First-principles data

crystal; symmetry; theory; E_exf (RPA) [meV Å⁻²]
Na2Hf(OH)6; No. 148; the RPA on parting layers (on PBEsol's orbitals, with r2SCAN+rVV10's spacing and relaxation); 22.9